formula & space group & case & functional & remark & result \\
\hline
monoclinic Sn$_{4}$Ge$_{3}$ (001) surface & C2/m & 6.1 Å film & DFT (PBE) & - & density of states within about 0.2 eV of the Fermi level 0.400 states/eV per atom \\
fluorite-type titanium hydride (110) surface & - & 9.3 Å film & RPBE & - & density of states within about 0.2 eV of the Fermi level 0.552 states/eV per atom \\
C54-titanium disilicide (100) surface & - & 9.5 Å film & vdW-DF-C09 & - & density of states within about 0.2 eV of the Fermi level 0.549 states/eV per atom \\
cubic MoRuSi & F$\bar{4}$3m & - & DFT-LDA & - & density of states within about 0.2 eV of the Fermi level 0.181 states/eV per atom; mean Fermi velocity 3.574 10⁵ m/s \\
CaNiPI & R3m & sheet, 1 layer & DFT (PBE) & - & density of states within about 0.2 eV of the Fermi level 0.811 states/eV per atom \\
orthorhombic titanium monosilicide (TiSi) & Cmmm & (100) slab, 10.9 Å film & DFT (PBE) & - & density of states within about 0.2 eV of the Fermi level 0.635 states/eV per atom \\
rhombohedral Sn$_{4}$As$_{3}$ (10$\bar{1}$1) surface & R$\bar{3}$m & 10.6 Å film & DFT (PBEsol) & - & density of states within about 0.2 eV of the Fermi level 0.396 states/eV per atom \\
orthorhombic NbW$_{2}$Si$_{6}$ & Fmmm & - & DFT (PBE) & - & density of states within about 0.2 eV of the Fermi level 0.272 states/eV per atom \\
orthorhombic platinum monogermanide (010) surface & - & 7.4 Å film & DFT (PBEsol) & - & density of states within about 0.2 eV of the Fermi level 0.405 states/eV per atom \\
orthorhombic Fe$_{2}$Co (001) surface & Fmmm & 18.1 Å film & DFT (PBE) & - & density of states within about 0.2 eV of the Fermi level 0.749 states/eV per atom; spin polarisation near the Fermi level -50.69 %; largest spin moment on one atom 2.702 μB \\
RuCoSi2 & - & (100) film, about 9 Å thick & DFT (PBE) & - & density of states within about 0.2 eV of the Fermi level 0.503 states/eV per atom \\
Li3N-type sodium nitride (11$\bar{2}$0) surface & - & 8.9 Å film & RPBE+D3 & - & density of states within about 0.2 eV of the Fermi level 0.351 states/eV per atom \\
hexagonal iron germanide (10$\bar{1}$0) surface & - & 5.7 Å film & DFT (PBE) & - & density of states within about 0.2 eV of the Fermi level 0.631 states/eV per atom; spin polarisation near the Fermi level -39.87 %; largest spin moment on one atom 2.114 μB \\
MnP-type nickel germanide (100) surface & - & 13.3 Å film & DFT (PBEsol) & - & density of states within about 0.2 eV of the Fermi level 0.460 states/eV per atom \\
orthorhombic TaTiSi$_{2}$ (100) surface & Cmmm & 10.5 Å film & DFT-LDA & - & density of states within about 0.2 eV of the Fermi level 0.641 states/eV per atom \\
antimony arsenide (SbAs) & - & (11-20) film, about 10 Å thick, with Sn for the outermost Sb & DFT (PBE) & doubtful & density of states within about 0.2 eV of the Fermi level 0.470 states/eV per atom \\